Calculated properties

We ran r²SCAN on Au₂Cu₃Pd₃ (space group #47) and found that its 4d orbital population per Pd atom (occupied states) is 9.4, its band center ε_4d − EF of occupied Pd states is -2.46 eV, its 3d orbital population per Cu atom (occupied states) is 9.8, its band center ε_3d − EF of occupied Cu states is -2.22 eV, its 5d orbital population per Au atom (occupied states) is 9.7 and its band center ε_5d − EF of occupied Au states is -4.50 eV.

When Sc (space group R-3m) is calculated with r²SCAN, the 3d orbital population per Sc atom (occupied states) is 1.9 and the band center ε_3d − EF of occupied Sc states is -0.91 eV.

When Rb2NpSi3O9 (space group P63/m) is calculated with r2SCAN+U, the 3p orbital population per Si atom (occupied states) is 0.9, the mean energy of the filled silicon 3p states measured from the valence band edge is -5.32 eV, the 2p orbital population per O atom (occupied states) is 5.1 and the mean energy of the filled oxygen 2p states measured from the valence band edge is -3.52 eV.

We ran r²SCAN on RaGe₇P₁₂ (space group #148) and found that its 4s orbital population per Ge atom (occupied states) is 1.3, its mean energy of the filled germanium 4s states measured from the valence band edge is -9.35 eV, its 4p orbital population per Ge atom (occupied states) is 2.5, its mean energy of the filled germanium 4p states measured from the valence band edge is -4.73 eV, its 3p orbital population per P atom (occupied states) is 3.6 and its mean energy of the filled phosphorus 3p states measured from the valence band edge is -3.44 eV.

When Zn₂Cu₄VTi (space group #123) is calculated with r²SCAN, the 3d orbital population per Ti atom (occupied states) is 3.2, the band center ε_3d − EF of occupied Ti states is -2.02 eV, the 3d orbital population per V atom (occupied states) is 4.2, the band center ε_3d − EF of occupied V states is -1.78 eV, the 3d orbital population per Cu atom (occupied states) is 9.7 and the band center ε_3d − EF of occupied Cu states is -3.53 eV.

When Rh₂YSb₂ (space group #129) is calculated with r²SCAN, the 4d orbital population per Y atom (occupied states) is 2.0, the band center ε_4d − EF of occupied Y states is -2.39 eV, the 4d orbital population per Rh atom (occupied states) is 8.5, the band center ε_4d − EF of occupied Rh states is -2.86 eV, the 5s orbital population per Sb atom (occupied states) is 1.5 and the band center ε_5s − EF of occupied Sb states is -10.44 eV.

When Al₉Ti₂Y₃ (space group #71) is calculated with r²SCAN, the 4d orbital population per Y atom (occupied states) is 2.2, the band center ε_4d − EF of occupied Y states is -1.99 eV, the 3d orbital population per Ti atom (occupied states) is 2.9, the band center ε_3d − EF of occupied Ti states is -1.24 eV, the 3p orbital population per Al atom (occupied states) is 2.3 and the band center ε_3p − EF of occupied Al states is -2.86 eV.

When NpSiH (space group Cmcm) is calculated with r²SCAN, the 1s orbital population per H atom (occupied states) is 1.0 and the band center ε_1s − EF of occupied H states is -5.09 eV.

When calcium thorium phosphate (space group #2) is calculated with r²SCAN, the 6d orbital population per Th atom (occupied states) is 1.3, the mean energy of the filled thorium 6d states measured from the valence band edge is -3.74 eV, the 5f orbital population per Th atom (occupied states) is 0.5, the mean energy of the filled thorium 5f states measured from the valence band edge is -2.39 eV, the 3p orbital population per P atom (occupied states) is 1.0 and the mean energy of the filled phosphorus 3p states measured from the valence band edge is -4.90 eV.

We ran r²SCAN on Cd₂P₂O₇·2H₂O (space group #2) and found that its 4d orbital population per Cd atom (occupied states) is 10, its mean energy of the filled cadmium 4d states measured from the valence band edge is -5.81 eV, its 1s orbital population per H atom (occupied states) is 0.4, its mean energy of the filled hydrogen 1s states measured from the valence band edge is -6.72 eV, its 3p orbital population per P atom (occupied states) is 1.1 and its mean energy of the filled phosphorus 3p states measured from the valence band edge is -5.03 eV.

When CuIr₂Sc₄ (space group #166) is calculated with r²SCAN, the 3d orbital population per Sc atom (occupied states) is 1.8, the band center ε_3d − EF of occupied Sc states is -2.28 eV, the 5d orbital population per Ir atom (occupied states) is 8.2, the band center ε_5d − EF of occupied Ir states is -2.95 eV, the 3d orbital population per Cu atom (occupied states) is 9.7 and the band center ε_3d − EF of occupied Cu states is -3.41 eV.

When chromium gallium carbide (space group #194) is calculated with r²SCAN, the 2p orbital population per C atom (occupied states) is 3.3 and the band center ε_2p − EF of occupied C states is -4.69 eV.

We ran r²SCAN on In₃Ag₂Sc₃ (space group #189) and found that its 3d orbital population per Sc atom (occupied states) is 1.8, its band center ε_3d − EF of occupied Sc states is -1.74 eV, its 4d orbital population per Ag atom (occupied states) is 9.7, its band center ε_4d − EF of occupied Ag states is -5.68 eV, its 5s orbital population per In atom (occupied states) is 1.2 and its band center ε_5s − EF of occupied In states is -5.78 eV.

When plutonium monoselenide (space group #166) is calculated with r²SCAN, the 6d orbital population per Pu atom (occupied states) is 2.1, the 5f orbital population per Pu atom (occupied states) is 5.5, the band center ε_5f − EF of occupied Pu states is -1.07 eV, the 4p orbital population per Se atom (occupied states) is 4.2 and the band center ε_4p − EF of occupied Se states is -4.37 eV.

We ran r²SCAN on Ru₄Y₃Ge₁₃ (space group #223) and found that its 4p orbital population per Ge atom (occupied states) is 2.6 and its band center ε_4p − EF of occupied Ge states is -3.31 eV.

We ran r²SCAN on Ca6Pd2Ga (space group Immm) and found that its 4d orbital population per Pd atom (occupied states) is 9.7, its band center ε_4d − EF of occupied Pd states is -3.03 eV, its 4s orbital population per Ga atom (occupied states) is 1.7, its band center ε_4s − EF of occupied Ga states is -5.63 eV, its 4p orbital population per Ga atom (occupied states) is 3.4 and its band center ε_4p − EF of occupied Ga states is -1.19 eV.